Computed values

According to DFT (PBE), InBP2 (P-4m2) has a shear modulus (Hill average) of 54.83 GPa, a Young's modulus (Hill average) of 137.2 GPa, an elastic constant C11 of 167.0 GPa, an elastic constant C12 of 32.10 GPa and an elastic constant C13 of 61.25 GPa.